Calculated properties

| Compound | System | Functional | Remark | In 1s binding energy shift without final-state effects, relative to the In average in the defect-free film [eV] | Initial-state chemical shift of the In 1s XPS binding energy from the same atom's defect-free value [eV] |
|---|---|---|---|---|---|
| low-density non-crystalline InGaZnO4 (mass density 4.75 g/cm³) | In atom (bonded to 6 O; to 5 O without the defect; 3.03 Å from the defect) at interstitial H (charge +1; as a hydroxyl; nearest metals Ga at 2.5 Å, In at 2.8 Å, In at 2.9 Å, In at 3.0 Å and In at 3.0 Å) | r2SCAN meta-GGA | not checked against measurements; a learned potential made the glass; includes a lasting rearrangement of the glass; without the cell's charged background, about 0.2 eV higher per unit of positive charge; with the core hole its sign may differ | -0.19 | -0.20 |
| amorphous In2O3 | In atom (neighbours O at 2.12, 2.13, 2.14, 2.15 and 2.25 Å; nearest metal In at 3.23 Å; 2.0 Å from the defect) at an O vacancy (charge +2; the missing O was bonded to 4 In; nearest metals In at 2.0 Å, In at 2.4 Å, In at 2.5 Å, In at 2.7 Å and In at 3.2 Å) | r2SCAN meta-GGA | not checked against measurements; a learned potential made the glass; includes a lasting rearrangement of the glass; without the cell's charged background, about 0.2 eV higher per unit of positive charge; with the core hole its sign may differ | 0.60 | 0.41 |
| amorphous ternary oxide containing indium and zinc in a mole ratio of 5 to 1 | In atom (bonded to 5 O; 3.80 Å from the defect) at an O vacancy holding two H (charge +2; as one H on metal and a hydroxyl; the missing O was bonded to 4 In and 1 Zn; nearest metals Zn at 2.0 Å, In at 2.3 Å, In at 2.6 Å, In at 2.7 Å and In at 2.8 Å) | r2SCAN meta-GGA | not checked against measurements; a learned potential made the glass; without the cell's charged background, about 0.2 eV higher per unit of positive charge; with the core hole its sign may differ | -0.11 | 0.10 |
| amorphous In-Ga-Zn oxide (In:Ga:Zn = 10:1:1) | In atom (bonded to 5 O; 3.86 Å from the defect) at an O vacancy (charge 0; the missing O was bonded to 2 In and 1 Ga; nearest metals In at 1.7 Å, In at 1.8 Å, Ga at 2.2 Å, In at 3.6 Å and Zn at 3.8 Å) | r2SCAN meta-GGA | not checked against measurements; a learned potential made the glass; it may ionize in a larger cell; with the core hole its sign may differ | 0.29 | 0.09 |
| amorphous indium gallium zinc oxide with an atomic ratio of In:Ga:Zn = 2:2:1 | In atom (bonded to 6 O; 3.89 Å from the defect) at interstitial H (charge -1; as a hydroxyl; nearest metals Zn at 2.5 Å, Ga at 2.5 Å, In at 2.7 Å, Ga at 2.8 Å and Ga at 2.8 Å) | r2SCAN meta-GGA | not checked against measurements; a learned potential made the glass; metals trap two of the electrons, and in HSE06 such forms are almost never as stable as charge +1; without the cell's charged background, about 0.2 eV higher per unit of positive charge; with the core hole its sign may differ | -0.42 | 0.01 |
| amorphous In-Ga-Zn oxide (In:Ga:Zn = 2:1:2) | In atom (bonded to 4 O; 3.65 Å from the defect) at an O vacancy (charge +2; the missing O was bonded to 1 Ga and 3 Zn; nearest metals Ga at 1.8 Å, Zn at 2.0 Å, Zn at 2.2 Å, Zn at 2.7 Å and In at 3.6 Å) | r2SCAN meta-GGA | not checked against measurements; a learned potential made the glass; without the cell's charged background, about 0.2 eV higher per unit of positive charge; with the core hole its sign may differ | 0.37 | 0.29 |
| amorphous In-Ga-Zn oxide (In:Ga:Zn = 2:1:1) | In atom (bonded to 6 O; 3.84 Å from the defect) at an O vacancy (charge +2; the missing O was bonded to 1 In and 2 Ga; nearest metals In at 2.0 Å, Ga at 2.6 Å, Ga at 2.7 Å, Zn at 3.1 Å and Zn at 3.3 Å) | r2SCAN meta-GGA | not checked against measurements; a learned potential made the glass; without the cell's charged background, about 0.2 eV higher per unit of positive charge; with the core hole its sign may differ | 0.20 | 0.24 |